First-principles data

r2SCAN+rVV10 gives an I atom (in H2ISi; bonded to Si) of reacted SiH2I2 (split into ClH2ISi (with Cl from the slab, with no bond to the surface) and I (on Si)) on Cl–Si(100)(2×1) with one Si–Cl bond per dimer atom (surface concentration Γ = 0.85 nm⁻²) (remark: other products may be lower) an I–Si bond length of 2.44 Å and a height along the surface normal, measured from the adsorbate-free slab's topmost heavy atom of 3.5 Å.
r2SCAN+rVV10 predicts that an I atom (bonded to Si; accepting 2 H bonds from O) of intact adsorbed SiH2I2 on a-InGaZnO$_{4}$ with OH coverage of 6.9 nm⁻² (surface concentration Γ = 0.86 nm⁻²) (remark: one small patch, and a learned potential made the glass; the surface is metastable, as it has a lower form; at best metastable, as a reacted form is lower) has an I–Si bond length of 2.69 Å, a shortest H···acceptor distance among hydrogen bonds accepted from O of 2.81 Å and a height along the surface normal, measured from the adsorbate-free slab's topmost heavy atom of 1.4 Å.
r2SCAN+rVV10 predicts that an I atom (in ISi; bonded to Si) of reacted SiI4 (split into ISi (on O and Ru) and 3 × I (on Ru)) on 0.25 ML O(hcp)/Ru(0001)-(2×2) (surface concentration Γ = 0.99 nm⁻²) (remark: other products may be lower) has an I–Si bond length of 2.48 Å and a height along the surface normal, measured from the adsorbate-free slab's topmost heavy atom of 3.2 Å.
r2SCAN+rVV10 gives an I atom (bonded to Si) of intact adsorbed SiH2I2 on bare α-Al2O3(0001) (coverage 0.73 per nm²) (remark: at best metastable, as a reacted form is lower) an I–Si bond length of 2.48 Å and a height along the surface normal, measured from the adsorbate-free slab's topmost heavy atom of 3.4 Å.
r2SCAN+rVV10 predicts that an I atom (bonded to Si, and to Ir of the surface) of intact adsorbed SiH2I2 on p(2×2)-O/Ir(111) (0.25 ML, fcc hollow) (surface concentration Γ = 0.98 nm⁻²) (remark: at best metastable, as a reacted form is lower) has an I–Si bond length of 2.67 Å, an adsorbate–substrate bond distance d(I–Ir) of 2.65 Å and a height along the surface normal, measured from the adsorbate-free slab's topmost heavy atom of 1.5 Å.
r2SCAN+rVV10 gives an I atom (bonded to Si, and to Ni of the surface) of intact adsorbed SiI4 on bare NiAl(110) (coverage 1.08 per nm²) (remark: at best metastable, as a reacted form is lower) an I–Si bond length of 2.58 Å, an adsorbate–substrate bond distance d(I–Ni) of 2.66 Å and a height along the surface normal, measured from the adsorbate-free slab's topmost heavy atom of 2.5 Å.